* diamond cubic Si (space group Fd-3m), Au on Si's site next to interstitial C, charge -2, spin 1/2, about Cs symmetry, nucleus: Si with 4 Si at 2.30 to 2.36 Å, 3.35 Å from the atom with the most spin, mean of 2 alike: DD-PBE0 on HSE06 geometries (remark: another electronic state than HSE06's) local spin population from Voronoi analysis 0.037 electrons
* substitutional titanium on the hafnium site in a monoclinic HfO2(010) capacitor with two Mo(110) electrodes and 5.6 extra oxygen atoms per square nanometer, 3.2 Å from the electrode's outer plane at interface 1, in the monoclinic HfO2, at a site bonded to 7 O, 9.4×10¹³ per cm²: DFT-r2SCAN (remark: one site in one model; not checked against measurements) formation energy at the electrode's Fermi level (against hcp Ti and hcp Hf) 1.36 eV
* 4H-SiC, carbon self-interstitial paired with the carbon self-interstitial, 4H polytype, charge +2, on the C site with 4 Si at 1.88 to 1.90 Å and the C site with 4 Si at 1.89 Å, atom: Si with 5 C at 1.79 to 1.98 Å and 2 Si at 2.63 Å, 1.8 Å from the defect: r2SCAN ΔSCF (remark: such values missed their lab check; the frozen core may make Si's shifts 10 to 20% too large; less sure, as charge may have moved towards the hole) Si 2p BE shift referenced to the same crystallographic site in the pristine host 1.29 eV, Si 2p binding energy minus its site-averaged value in the defect-free lattice 1.30 eV, core-hole screening component of the silicon 2p XPS chemical shift vs. the same crystallographic site in the defect-free crystal -0.14 eV
* gaseous ScH2(NH2), name: amidodihydridoscandium: ωB97M-V without VV10//ωB97X-D3(BJ) (remark: not checked against measurements) mean static electronic polarizability volume α′ 7.96 Å³
* bare W(110), reaction [C2H3O2]* + AlMe3 → Me* + [C2H3O2]AlMe2* (AlMe3 = trimethylaluminium) at a full inhibitor layer of acetic acid (bound by AcOH → C2H3O2* + ½ H2; 7.4 per nm²), less one molecule per cell,, 1.48 nm² cell, gas at 10 Pa: transition-state theory on optB88-vdW//r2SCAN+rVV10 (remark: not checked against measurements; from a constrained structure, not a true saddle; the final products' energy is unknown; with estimated vibrations) log10 of the site-normalised net rate (s⁻¹) at 150 °C, parallel reactions not considered -30.7, log10 of the site-normalised net rate (s⁻¹) at 250 °C, parallel reactions not considered -25.3, log10 of the site-normalised net rate (s⁻¹) at 350 °C, parallel reactions not considered -21.5
* gas-phase dissociative ionization e⁻ + GaMe2(vinyl) → GaMe2 + C2H3⁺ + 2 e⁻: B2GP-PLYP-D3(BJ)//ωB97X-D3(BJ) (remark: not checked against measurements) thermochemical threshold Eth(0 K) 12.21 eV
* fourth intermediate in the aqueous cleavage of the Si-N bond of Si(NH2)2-NH in the ring Si(NH2)2NH(SiH2NH)2 (a cluster model of silicon nitride) by HF with H3O⁺, 3 further explicit waters, etchant at 1 mol/L, its parts already together, associative path; at this point: adduct: B3LYP-D4/C-PCM silicon–nitrogen separation along the bond to the leaving group 1.966 Å
* amorphous indium gallium zinc oxide with an atomic ratio of In:Ga:Zn = 1:4:1, O atom (bonded to 2 Ga and 1 Zn; 2.72 Å from the defect) at interstitial H (charge -1; as H on metal; nearest metals Ga at 1.6 Å, Ga at 2.9 Å, Ga at 3.1 Å, In at 3.2 Å and In at 3.2 Å): LAK on r2SCAN geometries (remark: such values missed their lab check; a learned potential made the glass; usually not the lowest form at this charge; includes a lasting rearrangement of the glass) NQCC C_Q for ¹⁷O 4.08 MHz
* sublimation 1/2 Zn2(C6H12NS2)4(s) → ZnC12H24N2S4(g) (C6H12NS2 has SMILES CCN(C(=S)[S-])C(C)C), molecular crystal, space group P21/c, 2 formula units per primitive cell: rev-vdW-DF2 (remark: this method missed its lab check on differences between like compounds) ΔZPVE (solid → vapor) -1.7 kJ mol⁻¹
* adsorbed Ti(NH)Br4 on N/Ti-terminated TiN(100): RPBE//rev-vdW-DF2 (remark: the same calculation in rev-vdW-DF2 missed its lab check) ΔE_form (ref. Ti(s), HBr(g), NH3(g), H2(g)) -6.25 eV
* RuAl (space group Pm-3m), Ni on Al's site: DFT-r2SCAN partial charge on nickel from Bader analysis 0.06 e, magnetic moment on the Ni atom 0.0 μB, relaxation volume ΔV_rel -2.4 Å³, shortest nickel-ruthenium distance 2.54 Å, shortest nickel-aluminum distance 2.99 Å
* the reaction CH3C* → CH3* + C* on Mo(111): RPBE//rev-vdW-DF2 activation barrier relative to the adsorbed reactant 0.97 eV
* *SiH3N(CH3)2 → *SiH2N(CH3)2 + *H on NbSi2(10-12) (Si-terminated): r2SCAN+rVV10//rev-vdW-DF2 (remark: not checked against measurements) ΔE of reaction with adsorbates at infinite separation -0.53 eV
* the reaction CH3C(CH2)OH* → CH3C(CH)OH* + H* on Cu(111): RPBE//rev-vdW-DF2 (remark: not checked against measurements) ΔE of reaction with adsorbates at infinite separation 0.52 eV
* the gas-phase dissociative ionization e⁻ + VO(NH2)2 → V(NH2)2⁺ + O + 2 e⁻: CCSD(T)//ωB97X-D3(BJ) (remark: not checked against measurements; some of this molecule's thresholds have a large triples correction) thermochemical threshold Eth(0 K) 13.88 eV
* vacancy-compensated La-doped Pca2₁ Hf0.75Zr0.25O2, La on 12.5% of cation sites and vacancies on 3.12% of O sites, stress-free, one quasi-random Hf21Zr7La4O62 cell: DFT-HSE06 (remark: not checked against measurements; the polar phase is strongly distorted; uncertain, as one strain is very soft) Hill average of the bulk modulus, KH 190 GPa, shear modulus (Voigt–Reuss–Hill average) 85 GPa